1. TiNi4Cu3 (I4/mmm): DFT-HSE06 calculated band gap 0.0 eV
2. NiAu4Cu5 (P4/mmm): DFT-r2SCAN calculated band gap 0.0 eV
3. (10-10)-oriented Ca2PdAl3 surface (P6_3/mmc, No. 194), slab thickness = 14.5 Å: DFT-HSE06 calculated band gap 0.0 eV
4. (11-20)-oriented InB2P2As surface (P3m1, No. 156), slab thickness = 7.0 Å: DFT-r2SCAN calculated band gap 0.7 eV
5. (110)-oriented Heusler HfNi2Ga surface, slab thickness = 4.2 Å: AM05 calculated band gap 0.0 eV
6. LaSb2 (lanthanum diantimonide) (P2_1/c, No. 14), (010) surface plane, slab thickness = 14.5 Å: DFT-r2SCAN calculated band gap 0.0 eV; vs measured: bulk LaSb2 (Cmce): band gap = 0 eV (a metal, no gap)
7. (110)-oriented BaAgSbSe3 surface (P2_1/m, No. 11), slab thickness = 11.3 Å: DFT-HSE06 calculated band gap 1.8 eV
8. Cd4HgSe5 (I-4m2, No. 119): DFT-HSE06 calculated band gap 1.1 eV